Calculated properties

With r²SCAN+rVV10, we obtain for BaMgTe₂ in I4/mcm, tetragonal a volumetric mass density of 5.25 g/cm^3, an E_hull (compound itself excluded from the hull) of 51 meV/atom and a cohesive energy (E_coh) of 3.79 eV/atom.
With DFT (r2SCAN), we obtain for tetragonal Ge₂Lu₂O₇ a volumetric mass density of 7.29 g/cm^3 and a cohesive energy (E_coh) of 6.12 eV/atom.
With DFT (r2SCAN), we obtain for η-carbide CCo₆W₆ a volumetric mass density of 15.12 g/cm^3, an E_hull (compound itself excluded from the hull) of 40 meV/atom, a cohesive energy (E_coh) of 6.43 eV/atom and a DOS at the Fermi level of 0.73 per eV per atom.
Calculations on CaO₄SrTi in P4/nmm, tetragonal with DFT (r2SCAN) yield a volumetric mass density of 4.38 g/cm^3, an E_hull (compound itself excluded from the hull) of 43 meV/atom and a cohesive energy (E_coh) of 6.19 eV/atom.
With DFT (r2SCAN), we obtain for Cl₃S₄Si₂Ti in Pmma, orthorhombic a volumetric mass density of 1.64 g/cm^3, an E_hull (compound itself excluded from the hull) of 25 meV/atom and a cohesive energy (E_coh) of 4.19 eV/atom.
With DFT (r2SCAN), we obtain for ScMgAg in P4/nmm (no spin) a volumetric mass density of 4.73 g/cm^3, a cohesive energy (E_coh) of 3.02 eV/atom and a DOS at the Fermi level of 0.95 per eV per atom.
Calculations on Al₃Ni₅Si₂ in I4/m, tetragonal with DFT (PBE) yield a volumetric mass density of 6.13 g/cm^3, an E_hull (compound itself excluded from the hull) of 32 meV/atom, a cohesive energy (E_coh) of 4.88 eV/atom and a DOS at the Fermi level of 0.35 per eV per atom.
With DFT (r2SCAN), we obtain for BHO₄Zn₂ in P2₁, monoclinic a volumetric mass density of 3.65 g/cm^3, an E_hull (compound itself excluded from the hull) of 9 meV/atom and a cohesive energy (E_coh) of 4.69 eV/atom.
With DFT (r2SCAN), we obtain for Au₃Cd₃Ga in R3c, rhombohedral (spin polarisation off) a volumetric mass density of 12.04 g/cm^3, a cohesive energy (E_coh) of 2.49 eV/atom and a DOS at the Fermi level of 0.31 per eV per atom.
Calculations on BaCrF₇Mn in Imma, orthorhombic with DFT (PBE) yield a volumetric mass density of 3.60 g/cm^3, a cohesive energy (E_coh) of 4.71 eV/atom and a DOS at the Fermi level of 0.10 per eV per atom.
Calculations on Al₂Nb₄SiTi in I4/mcm, tetragonal with DFT (PBE) yield a volumetric mass density of 6.22 g/cm^3, an E_hull (compound itself excluded from the hull) of 37 meV/atom, a cohesive energy (E_coh) of 6.00 eV/atom and a DOS at the Fermi level of 0.84 per eV per atom.
With DFT (r2SCAN), we obtain for BaPtSn3 in I4mm a volumetric mass density of 8.42 g/cm^3, an E_hull (compound itself excluded from the hull) of -74 meV/atom, a cohesive energy (E_coh) of 4.23 eV/atom and a DOS at the Fermi level of 0.34 per eV per atom.